We ran r²SCAN+U on Mn<sub>2</sub>O<sub>5</sub>P [Pnma] and found that its onset of opposite-spin states below the top of the valence band is 1.67 eV and its energy of the other spin channel's band edge above the conduction band minimum is 1.97 eV.